Simulation summary

Formula, Symmetry, System, Functional, Remark, Isotropic ²⁷Al HFCC [MHz], ²⁷Al anisotropic hyperfine constant b (A∥ = a + 2b) [MHz]
wurtzite aluminum nitride, -, "vanadium atom occupying an Al lattice site, charge -1, spin 3/2, about C1 symmetry, nucleus: Al with 4 N at 1.86 to 1.91 Å, 3.03 Å from the atom with the most spin", r2SCAN on HSE06 geometries, the isotropic part lacks core polarization, 5.03, 0.62
α-alumina, R-3c, "C_Al–Y_Al, charge +2, spin 1/2, about C1 symmetry, nucleus: Al with 6 O at 1.81 to 2.01 Å, 2.01 Å from the atom with the most spin", HSE06, the isotropic part lacks core polarization, -11.4, 0.79